r²SCAN predicts that an O atom (bonded to 1 In, 1 Ga and 1 Zn; 3.02 Å from the defect) at an O vacancy (charge 0; the missing O was bonded to 1 In, 1 Ga and 2 Zn; nearest metals Ga at 1.4 Å, Zn at 1.4 Å, In at 2.5 Å, Zn at 2.7 Å and Zn at 3.4 Å) in amorphous In-Ga-Zn oxide (In:Ga:Zn = 1:3:2) (remark: such values missed their lab check; a learned potential made the glass) has a ¹⁷O quadrupole coupling constant (C_Q) of 4.98 MHz and an EFG tensor asymmetry of 0.16.
r2SCAN on r2SCAN+rVV10 geometries gives an N atom (in C2H6N; bonded to 2 C, and to 2 W of the surface) of reacted Ta(NMe2)5 (split into C8H24N4Ta (on W) and C2H6N (on W)) on clean W(110) surface (surface concentration Γ = 0.88 nm⁻²) (remark: other products may be lower) a Bader charge on N in the ground state of -1.27 e, a N Bader charge (core-hole state, incl. hole charge) of -1.21 e and a screening electrons gained by the adsorbate with the core hole (Bader count, which overstates charge transfer) of 0.60.
HSE06 on r2SCAN geometries predicts that an O atom (bonded to 1 In, 1 Ga and 1 Zn; 2.97 Å from the defect) at an O vacancy (charge +2; the missing O was bonded to 2 In, 1 Ga and 1 Zn; nearest metals In at 2.3 Å, Zn at 2.4 Å, In at 2.4 Å, Ga at 2.7 Å and Zn at 3.2 Å) in amorphous InGaZnO4 (cooled at 3 K/ps) (remark: such values missed their lab check; a learned potential made the glass) has a ¹⁷O quadrupole coupling constant (C_Q) of 5.33 MHz.
r²SCAN predicts that a substitutional silicon impurity at the aluminum site adjacent to an oxygen self-interstitial in alpha-aluminum(III) oxide in R-3c (charge +1, atom: Si with 6 O at 1.65 to 1.89 Å, part of the defect) has a ground-state Bader charge of Si of 3.21 e.
scalar-relativistic PBE0 gives a single gas-phase pair of neutral He and Ca atoms (lowest electronic state found, relative to the separated-atom limit) (remark: not checked against measurements) a V(r = 0.6 Å) of 81.41 eV, a V(r = 0.7 Å) of 53.13 eV, a V(r = 0.8 Å) of 36.56 eV, a V(r = 0.9 Å) of 25.72 eV, a V(r = 1 Å) of 18.09 eV and a V(r = 1.1 Å) of 12.63 eV.
B2GP-PLYP-D3(BJ)//ωB97X-D3(BJ) predicts that the gas-phase dissociation SiF2(NHMe) → SiF2 + NHMe (remark: not checked against measurements) has a bond dissociation energy D_0 of 2.33 eV.
r2SCAN+rVV10 gives one HF molecule in a-SiOCN containing 11 at.% H (Si40O40N18C10H14 cell) (single-cell bottleneck, center-to-nearest-atom distance 2.74 Å in the pristine glass, closest approach 2.33 Å between H and O, evaluated at the transition state) (remark: the glass is a bond-switching model; for the intact gas, which may also react with the glass) a net Bader charge on the molecule of -0.02 e, a bond length of the molecule of 0.935 Å, a Δr_max of the host atoms of 0.13 Å and an energy cost of deforming the glass of 0.02 eV.
RPBE + transition-state theory with r2SCAN vibrations predicts that Al on Ru's site paired with one Ru vacancy in tetragonal Ru2Al3 in I4/mmm (remark: the same calculation in r2SCAN missed its lab check on diffusion in compounds; uses lower magnetic states in which it wasn't relaxed) has a lg D of the migrating defect in the [001] direction (c axis), D in cm² s⁻¹, 300 °C of -26.1.
r2SCAN+rVV10 predicts that wurtzite Al0.75Sc0.25N doped with Be on 12.5% of cation sites and charge-compensated by vacancies on 4.17% of the N sites (relaxed lattice parameters and positions (zero stress), one Al30Sc12Be6N46 SQS, no configurational averaging) has an effective coordination number of N of 3.7 and a mean interatomic distance from N to its bonded neighbors of 1.896 Å.
r2SCAN-D4//ωB97X-D3(BJ) predicts that dissociative electron ionisation of an isolated GeCl3(NC4H8) molecule into GeCl3⁺, neutral NC4H8 and 2 outgoing electrons (ligand: pyrrolidino) (remark: not checked against measurements) has a 0 K thermochemical limit for the reaction of 11.31 eV.
HSE06-D3(BJ)//r2SCAN+rVV10 predicts that the reaction SiH3Cl(g) → SiH3* + Cl* (dissociative adsorption; SiH3 goes to the Ge atom and Cl to the Si atom) at the two atoms of one dimer (bare Si and bare Ge) on hydrogen-passivated (2×1) reconstruction of the silicon (001) surface, outside the reaction site (2.36 nm² simulation cell) (remark: not checked against measurements) has a binding energy before reaction (negative if bound) of -0.53 eV and a reaction energy ΔE, separated reactants → product of -2.32 eV.
CCSD(T)//ωB97X-D3(BJ) gives the reaction CFClBrI(g) → CFBrI(g) + Cl(g) (remark: not checked against measurements) a bond dissociation energy D_0 of 3.13 eV.
transition-state theory with Eckart tunneling on PW6B95-D3(BJ)//ωB97X-D3(BJ) gives the gas-phase abstraction Co(tmeda)Cl2 + CH3 → Co(CH3N(CH3)CH2CHN(CH3)CH3)Cl2 + CH4 (tmeda: tetramethylethylenediamine) (remark: not checked against measurements; spin-contaminated) a log₁₀ of the rate coefficient in cm³ molecule⁻¹ s⁻¹ at 100 °C in the high-pressure limit of -16.9, a log₁₀ of the rate coefficient in cm³ molecule⁻¹ s⁻¹ at 200 °C in the high-pressure limit of -16.3, a log₁₀ of the rate coefficient in cm³ molecule⁻¹ s⁻¹ at 300 °C in the high-pressure limit of -15.8 and a log₁₀ of the rate coefficient in cm³ molecule⁻¹ s⁻¹ at 400 °C in the high-pressure limit of -15.4.
RPBE on rescaled r2SCAN geometries gives a free-standing 1.07 nm thick (111) film of cubic NiAl (nickel monoaluminide) in Pm-3m (13 atomic planes, Al termination on each side, ordered Cl adsorption on the top surface at 7.1 atoms nm⁻², [10-1] transport at 300 K) (remark: not checked against measurements) a ballistic conductance per unit width of 9.39 G₀/nm, a G_ballistic/A of 0.665 ×10¹⁵ S/m², a Sharvin conductance per unit area relative to the bulk value of 0.667, an electrical conductivity normalized to the bulk value for the same constant relaxation time of 0.547 and a G_bal/G_bal,clean along the same crystal direction of 0.950.
DD-RSH-CAM predicts that cobalt in an interstitial position in MgO (magnesium monoxide) has a distance between Co and its nearest neighbor O in the +3 charge state of 1.74 Å, a distance between Co and its nearest neighbor O in the +2 charge state of 1.87 Å, a distance between Co and its nearest neighbor O in the +1 charge state of 1.75 Å, a distance between Co and its nearest neighbor O in the 0 charge state of 1.78 Å and a distance between Co and its nearest neighbor O in the -1 charge state of 1.86 Å.
HSE06 on r2SCAN geometries gives 1.0×10²¹ cm⁻³ N-doped SiC (polytype 4H, P63mc, Si-site dopant fraction 2.08%) (uncharged dopants in a regular array, each on a hexagonal site next to 4 carbon atoms, r2SCAN lattice as before doping, 3m symmetry at the dopant, SOC ignored) (remark: not checked against measurements; another form is close in energy, and other methods may prefer it) a total spin moment per impurity of 1 Bohr magnetons, an on-site magnetic moment of nitrogen of 0.22 Bohr magnetons and a magnetic moment on the atoms neighboring N of 0.29 Bohr magnetons.